Computed values

Compound, Space group, Case, Functional, Average DOS within approximately ±0.4 eV of the Fermi level [states/eV per atom]
Hf₃CuZn₈, #8, "neutral nitrogen in an interstitial position, 36-atom cell", r2SCAN+SOC, 0.486